Simulation summary

HfVN2 (P-6m2), (11-20) surface, 4.5 Å film by DFT-PBE → surface energy γ 2.00 J/m²
ZrPtSi (#62), (010) facet, d_slab = 3.9 Å by DFT-PBEsol → work function 4.36 eV
ZrFe6SiGe5 (P-6m2) by DFT-PBEsol → DOS near E_F (about ±0.4 eV) 0.962 states/eV per atom, spin polarization around the Fermi energy -39.39 %, maximum local spin moment 1.336 μB, energy relative to the composition-weighted average of ZrFe6Ge6 and ZrFe6Si6 in their P6/mmm forms -8.823 meV atom⁻¹
BaAu2PbO4 (C2/m), (010) surface, 7.6 Å film by PW91 (remark: doubtful: it includes the strain energy of another functional's geometry) → surface energy γ 0.43 J/m²
MgAgAs-type ScAuSn, (110) facet, d_slab = 11.5 Å by DFT-PBE → average nearest-neighbour interatomic distance 2.780 Å, extent of the slab's atomic coordinates along the surface normal 9.767 Å, closest atom–atom distance 2.687 Å
Mg2Co (#180) by MACE-MPA-0 (machine-learned potential) → bulk modulus K 65 GPa
MoReS4 (Cm), sheet, 1 layer by WC (remark: doubtful: it includes the strain energy of another functional's geometry) → heat of formation -0.66 eV/atom
ordered Sn0.25Ge0.75O2 (#71) by DFT-PBEsol → lattice parameter a 5.949 Å, b-axis length 6.353 Å, unit-cell parameter c 6.442 Å
Mg2SnS3 (P-3m1), (10-10) surface, 13.1 Å film by WC → electron affinity χ 2.98 eV
Zr2NiZnAl2 (#12) by DFT-PBEsol → lattice parameter a 9.887 Å, b-axis length 3.807 Å, unit-cell parameter c 5.237 Å, ρ_calc 6.077 g/cm³, average nearest-neighbour interatomic distance 2.553 Å, cell angle beta (conventional cell) 91.94 °
CuSn4 (#68) by DFT-r2SCAN → heat of formation 0.13 eV/atom
SrCaAsBr (P4/mmm) by DFT-PBE → cell volume per atom 30.0 A^3/atom
NaSnP (#186), (11-20) facet, d_slab = 5.8 Å by DFT-r2SCAN → ionization energy 4.36 eV
titanium(IV) sulfide (TiS2) (#164), two-dimensional (2D) nanosheet, N = 3 layers by DFT (LDA) → cleavage energy E_cl 0.39 J/m²
TiSnS4 (Imma), Ga substituting for Sn, 1 in 6 by PET-OMAD-S+D3(BJ) (machine-learned potential) → energy of substitution 0.36 eV
InGa2P2As (#8), V_As⁰ center, simulation box of 36 atoms by DFT-r2SCAN (remark: doubtful: the moment doesn't fit the electron count, so bands are partly filled on this k-mesh) → theoretical widest gap in the density of states around E_F 0.687 eV, theoretical energy of the lowest unoccupied state relative to the highest occupied state 0.000 eV